Calculated properties

We ran HSE06-D3(BJ)//r²SCAN+rVV10 on the etch step (*NH)3SiF + HF(g) + NH3(g) → (*NH)2SiF2 + *NH2 + NH3(g) (HF breaking the Si-N back bond, with NH3 as the proton's relay; NH in place of three of the site's O neighbours) on hydroxylated α-cristobalite SiO2(101) surface with a single-silanol density of 4.9 OH/nm² (1.63 nm² surface cell) (remark: not checked against measurements; a proton is already shared or passed in the adsorbed state) and found that its total co-adsorption energy of the two molecules in the initial state, negative for binding is -1.50 eV.